Calculated properties

crystal; system; functional; remark; result
threefold-coordinated Si atom bonded to two Si and one O, close to the HfO2/Si(001) interface; 0.4 Å into the Si from interface 1, the upper (001) face of Si against HfO2, total charge 0, reaction: Si-H + H′2 → Si-H′ + HH′; HISS + transition-state theory with a kT/h prefactor; "one path at one site in one model; the same calculation in HSE06 missed its lab check"; "log10 of the ZPE-corrected forward rate constant in s⁻¹ at 125 °C -15.0; log10 of the ZPE-corrected forward rate constant in s⁻¹ at 400 °C -3.4"
an O vacancy near the interface of amorphous La2O3 on amorphous HfO2; 2.3 Å into the amorphous La2O3 from interface 1, total charge +1, reaction: H in the O vacancy → the vacancy + H on a nearby anion; r2SCAN + transition-state theory with a kT/h prefactor; "one path at one site in one model; not checked against measurements"; "log10 of the ZPE-corrected forward rate constant in s⁻¹ at 125 °C -13.0; log10 of the ZPE-corrected forward rate constant in s⁻¹ at 400 °C -2.2"
a Si dangling bond (backed by two Si and one O) near the interface of SiO2 on Si(001); 1.2 Å into the Si from interface 1, total charge 0, reaction: Si-H + NH3 → Si-NH2 + H2; r2SCAN + transition-state theory with a kT/h prefactor; "one path at one site in one model; not checked against measurements"; "log10 of the ZPE-corrected forward rate constant in s⁻¹ at 125 °C 4.8; log10 of the ZPE-corrected forward rate constant in s⁻¹ at 400 °C 8.3; log10(k_reverse [s⁻¹]) at 125 °C, incl. ZPE 1.3; log10(k_reverse [s⁻¹]) at 400 °C, incl. ZPE 6.3"
C3≡Si• dangling bond near the SiO2/4H-SiC polar-face interfaces, model 3; 0.6 Å into the 4H-SiC from interface 1, the Si face, (0001), of 4H-SiC against SiO2, total charge 0, reaction: Si• + NH3 → Si-NH2 + H; r2SCAN + transition-state theory with a kT/h prefactor; "one path at one site in one model; the bonds that change differ from those named; the released atom ends up bonded, not free; not checked against measurements"; "log10 of the ZPE-corrected forward rate constant in s⁻¹ at 125 °C 7.2; log10 of the ZPE-corrected forward rate constant in s⁻¹ at 400 °C 9.8; log10(k_reverse [s⁻¹]) at 125 °C, incl. ZPE -7.1; log10(k_reverse [s⁻¹]) at 400 °C, incl. ZPE 1.3"
intact Si–N bond near the interface between Si4O5N2 and Si(001); 0.9 Å into the Si from interface 1, total charge 0, reaction: Si-N + H2 → Si-H + H-N; HSE06 + transition-state theory with a kT/h prefactor; "one path at one site in one model; not checked against measurements"; "log10 of the ZPE-corrected forward rate constant in s⁻¹ at 125 °C -4.4; log10 of the ZPE-corrected forward rate constant in s⁻¹ at 400 °C 2.9; log10(k_reverse [s⁻¹]) at 125 °C, incl. ZPE -13.7; log10(k_reverse [s⁻¹]) at 400 °C, incl. ZPE -2.6"
an O vacancy near the interface of GeO2 on Ge(001) (model 2); 1.5 Å into the Ge from interface 1, total charge 0, reaction: Ge-Ge + H2 → Ge-H + H-Ge; HISS + transition-state theory with a kT/h prefactor; "one path at one site in one model; not checked against measurements"; "log10 of the ZPE-corrected forward rate constant in s⁻¹ at 125 °C -21.6; log10 of the ZPE-corrected forward rate constant in s⁻¹ at 400 °C -7.3"
As dangling bond with one As, one Ga and one In back-bond near the Al2O3/As-terminated In0.5Ga0.5As(001) interface; 1.4 Å into the In0.5Ga0.5As from interface 2, the lower As-terminated (001) face of In0.5Ga0.5As against Al2O3, total charge 0, reaction: among the atoms of As-H + HF, a step that breaks As-H, As-H and Al-F and forms As-F and H-H; r2SCAN + transition-state theory with a kT/h prefactor; "one path at one site in one model; a more direct path may be much lower; more than one step, with one saddle converged; not checked against measurements"; "log10 of the ZPE-corrected forward rate constant in s⁻¹ at 125 °C -14.1; log10 of the ZPE-corrected forward rate constant in s⁻¹ at 400 °C -2.8"
N dangling bond (backed by two Si) near the interface of Si3N4 on GaN(1-100); 3.1 Å into the amorphous Si3N4 from interface 1, total charge 0, reaction: N• + H2 → N-H + H; HSE06 + transition-state theory with a kT/h prefactor; "one path at one site in one model; not checked against measurements"; "log10 of the ZPE-corrected forward rate constant in s⁻¹ at 125 °C 9.8; log10 of the ZPE-corrected forward rate constant in s⁻¹ at 400 °C 11.3; log10(k_reverse [s⁻¹]) at 125 °C, incl. ZPE 1.3; log10(k_reverse [s⁻¹]) at 400 °C, incl. ZPE 6.3"
an N dangling bond (backed by two Si and one Ga) near the interface of Si3N4 on the polar faces of Al0.25Ga0.75N; 1.5 Å into the amorphous Si3N4 from interface 1, the metal face, (0001), of Al0.25Ga0.75N against Si3N4, total charge 0, reaction: N-H + H′2 → N-H′ + HH′; HSE06 + transition-state theory with a kT/h prefactor; "one path at one site in one model; not checked against measurements"; "log10 of the ZPE-corrected forward rate constant in s⁻¹ at 125 °C -4.7; log10 of the ZPE-corrected forward rate constant in s⁻¹ at 400 °C 2.7; log10(k_reverse [s⁻¹]) at 125 °C, incl. ZPE -4.7; log10(k_reverse [s⁻¹]) at 400 °C, incl. ZPE 2.7"
Si dangling bond (Si₂Ge back-bonds) near the interface of SiO2 with Si0.75Ge0.25(110) strained to the Si lattice; 0.8 Å into the Si0.75Ge0.25 from interface 2, total charge 0, reaction: Si-H → bare Si + H in a nearby bond; r2SCAN + transition-state theory with a kT/h prefactor; "one path at one site in one model; more than one step, with one saddle converged; the same calculation in HSE06 missed its lab check"; "log10 of the ZPE-corrected forward rate constant in s⁻¹ at 125 °C -19.2; log10 of the ZPE-corrected forward rate constant in s⁻¹ at 400 °C -5.9"
an O vacancy near the interface of amorphous La2O3 on amorphous SiO2; 1.2 Å into the amorphous SiO2 from interface 1, total charge 0, reaction: Si-Si + H2O → Si-OH + H-Si; HISS + transition-state theory with a kT/h prefactor; "one path at one site in one model; a route with other bond changes is lower; the reactants have a lower arrangement; not checked against measurements"; "log10 of the ZPE-corrected forward rate constant in s⁻¹ at 125 °C -8.1; log10 of the ZPE-corrected forward rate constant in s⁻¹ at 400 °C 0.7"
Si dangling bond (Si₂Ge back-bonds) near the interface of SiO2 with Si0.5Ge0.5(001) strained to the Si lattice; 0.8 Å into the Si0.5Ge0.5 from interface 2, total charge 0, reaction: Si-H + HF → Si-F + H2; r2SCAN+rVV10 + transition-state theory with a kT/h prefactor; "one path at one site in one model; the reactants have a lower arrangement; not checked against measurements"; "log10 of the ZPE-corrected forward rate constant in s⁻¹ at 125 °C -3.3; log10 of the ZPE-corrected forward rate constant in s⁻¹ at 400 °C 3.6"
dangling bond on Si bonded to two O and one Ge, near the interface between SiO2 and the underlying Ge(001); 1.1 Å into the amorphous SiO2 from interface 2, total charge 0, reaction: Si• + H2 → Si-H + H; LC-ωPBE + transition-state theory with a kT/h prefactor; "one path at one site in one model; the dangling bond's spin starts on another atom; the bonds that change differ from those named; the released atom ends up bonded, not free; the same calculation in HSE06 missed its lab check"; "log10 of the ZPE-corrected forward rate constant in s⁻¹ at 125 °C -2.5; log10 of the ZPE-corrected forward rate constant in s⁻¹ at 400 °C 4.0; log10(k_reverse [s⁻¹]) at 125 °C, incl. ZPE -2.9; log10(k_reverse [s⁻¹]) at 400 °C, incl. ZPE 3.8"
a regular Al-O bond near the interface of amorphous Al2O3 on monolayer MoS2; 2.1 Å into the amorphous Al2O3 from interface 1, total charge 0, reaction: Al-O + H2 → Al-H + H-O; r2SCAN+rVV10 + transition-state theory with a kT/h prefactor; "one path at one site in one model; may include a change elsewhere in the stack; not checked against measurements"; "log10 of the ZPE-corrected forward rate constant in s⁻¹ at 125 °C -9.9; log10 of the ZPE-corrected forward rate constant in s⁻¹ at 400 °C -0.3"
As dangling bond backed by two Ga and one As, near the Al2O3/As-terminated GaAs(001) interface; 1.6 Å into the GaAs from interface 2, the lower As-terminated (001) face of GaAs against Al2O3, total charge +1, reaction: As-H + H in a bond of the channel → bare As + H2; r2SCAN + transition-state theory with a kT/h prefactor; "one path at one site in one model; a route with other bond changes is lower; the bonds that change differ from those named; an end point may not be fully relaxed; not checked against measurements"; "log10 of the ZPE-corrected forward rate constant in s⁻¹ at 125 °C -10.8; log10 of the ZPE-corrected forward rate constant in s⁻¹ at 400 °C -0.9"
O vacancy close to the GaN(0001)/Al2SiO5 interface; 2.4 Å into the amorphous Al2SiO5 from interface 1, the Ga face, (0001), of GaN against Al2SiO5, total charge +1, reaction: among the atoms of Si-H-Si, a step that breaks O-Al, O-Si, O-Al and Si-H and forms O-H, Al-O and Si-Si; HSE06 + transition-state theory with a kT/h prefactor; "one path at one site in one model; a more direct path may be much lower; not checked against measurements"; "log10 of the ZPE-corrected forward rate constant in s⁻¹ at 125 °C -21.8; log10 of the ZPE-corrected forward rate constant in s⁻¹ at 400 °C -7.4"